{"formula": "(112̄0)-oriented NaAcPo₂ surface", "sg": "R3̄m, rhombohedral", "case": "4.8 Å thick film", "xc": "HSE06", "theoretical direct band gap [eV]": 2.575}
{"formula": "LiCaCoH₆", "case": "thin film exposing the (110) face, around 9 angstroms thick, outermost hydrogen swapped out for fluorine", "xc": "HSE06", "ionisation energy [eV]": 6.7}
{"formula": "YHBrI", "sg": "P3̄m1, trigonal", "case": "ultrathin sheet, number of layers: 2", "xc": "r2SCAN+D3(BJ)", "cleavage energy E_cl [J/m^2]": 0.2}
{"formula": "CoCuIn", "sg": "Cmcm, orthorhombic", "case": "substitutional Au impurity at the Co site (Au_Co), 1 of 8 replaced", "xc": "PBEsol", "a-axis length [angstrom]": 4.064, "b [angstrom]": 8.511, "c [angstrom]": 5.052, "average nearest-neighbor distance at the 12-coordinate dopant site [angstrom]": 2.791, "relative change in mean atomic volume [%]": 2.387}
{"formula": "(010)-oriented Ga₃NAsSb surface", "sg": "Cm, monoclinic", "case": "3.8 Å thick film", "xc": "MGGAC", "electron affinity χ [eV]": 3.6}
{"formula": "MgYPd", "case": "thin film exposing the (001) face, film thickness ~13 Å, plane indexed on the ordered lattice, Yb replacing the outermost Y atoms", "xc": "HSE06", "density of states within about 0.2 eV of the Fermi energy [states/eV per atom]": 0.408}
{"formula": "Pt₂Al₃", "sg": "P3̄m1, trigonal", "case": "substitutional As impurity at the Pt site (As_Pt), 1 of 18 replaced", "xc": "r2SCAN+SOC", "density of states within about 0.4 eV of the Fermi energy [states/eV per atom]": 0.218}
{"formula": "(110)-oriented BaPdP surface", "sg": "I4₁md, tetragonal", "case": "12.4 Å thick film", "xc": "SCAN+rVV10", "work function Φ [eV]": 3.1}
{"formula": "BaSrAgSb", "sg": "F-43m", "case": "Bi substituting for Sb, 1 in 8", "xc": "r²SCAN", "theoretical widest band gap in the vicinity of the Fermi level [eV]": 0.361, "theoretical energy gap between occupied and unoccupied states [eV]": 0.361}
{"formula": "Ta2Ni3", "sg": "P4/nmm", "case": "V substituting for Ta (10-fold site), 1 in 16", "xc": "MACE-MPA-0 (machine-learned potential)", "substitution energy E_sub [eV]": 0.6}
{"formula": "GaAlTe₃", "sg": "Cc, monoclinic", "xc": "HLE17", "hole effective mass m_h* harmonically averaged over directions [m_0]": 0.469}
{"formula": "Ta₃MoC₂", "sg": "P3m1, trigonal", "xc": "r²SCAN", "a-axis length [angstrom]": 3.105, "c [angstrom]": 9.705}